c-silicon, (Ga_Si–Se_Si) defect complex, charge 0, spin 1/2, about C3v symmetry, nucleus: Si with 4 Si at 2.35 to 2.36 Å, 3.72 Å from the atom with the most spin, mean of 6 alike by hybrid DFT (HSE06) (remark: probably depends on the cell's size; the isotropic part lacks core polarization) → isotropic ²⁹Si hyperfine coupling a -15.8 MHz, axial ²⁹Si hyperfine coupling b (A∥ = a + 2b) -0.78 MHz
wurtzite aluminum nitride in P6₃mc, point defect Sn_Al, q = -1 by PBEsol (partly with r²SCAN force constants) + T-matrix (remark: not checked against measurements; the defect's scattering is probably a little low; a charged defect's resonance can depend on the cell's size) → lowest resonant phonon-scattering frequency (sharp or broad, from the scattering phase shifts) 2.3 THz
silicon nitride cluster Si(NH₂)₃-NH₂, first transition state of aqueous Si-N bond cleavage by water, 4 further explicit waters, in pure water, associative path; at this point: Si-O forms by B3LYP-D4/C-PCM → Si-N distance (bond to the leaving group) 1.722 Å, magnitude of the imaginary frequency 112 cm-1, Si-O distance (forming bond) 2.585 Å, angle between the forming bond and the bond to the leaving group 79 degrees
hexagonal gallium(III) nitride in P6₃mc, Cd on Ga's site at the threading mixed (a+c) dislocation, slip vector 1/3⟨11-23⟩, slip plane (1-100), line sense [0001], minimum-energy core found, single defect in a cell 10.4 Å long along the line by HSE06 on r²SCAN geometries (remark: the same calculation in r2SCAN missed its lab check in Si; may not be converged with the cell's size; the clean core glided as it trapped holes) → binding energy to the dislocation (positive if they attract, Fermi level 1 eV above the valence band) 2.24 eV, binding energy to the dislocation (positive if they attract, Fermi level 2.79 eV above the valence band) 1.84 eV
amorphous In-Ga-Zn-O (In:Ga:Zn = 2:3:1), In atom (bonded to 6 O at 2.09 to 2.45 Å), sample 5, generated by quenching, no defect introduced by r²SCAN with semicore states (remark: such values missed their lab check, which had only other elements; a learned potential made the glass) → quadrupole coupling C_Q of ¹¹⁵In 305 MHz
sphalerite zinc telluride, point defect Nb_Zn by hybrid DFT (HSE06) (remark: spin-orbit coupling matters here, and is left out; less sure for a partly filled d or f shell) → transition level above valence band (+1/0) 1.40 eV, transition level below conduction band (+1/0) 0.92 eV
rhombohedral perovskite lanthanum aluminum oxide, point defect Pd_Al by DD-RSH-CAM → distance from the Pd atom to its nearest neighbour, O (charge +1) 1.95 Å, displacement of the Pd atom from the lattice site (charge +1) 0.00 Å, distance from the Pd atom to its nearest neighbour, O (charge 0) 1.98 Å, displacement of the Pd atom from the lattice site (charge 0) 0.00 Å, distance from the Pd atom to its nearest neighbour, O (charge -1) 2.10 Å, displacement of the Pd atom from the lattice site (charge -1) 0.00 Å
the reaction RuCl4* → RuCl3* + Cl* on Al/Ru-terminated RuAl(110) by harmonic transition-state theory on RPBE//rev-vdW-DF2 (remark: it probably has a faster way to split) → log10 of the forward rate constant in s⁻¹ (200 °C) 7.7, log10 of the forward rate constant in s⁻¹ (300 °C) 8.7, log10 of the forward rate constant in s⁻¹ (400 °C) 9.3, log10 of the backward rate constant in s⁻¹ (300 °C, per site at unit coverages) 11.7, log10 of the reaction probability per collision from the gas (300 °C) 0.0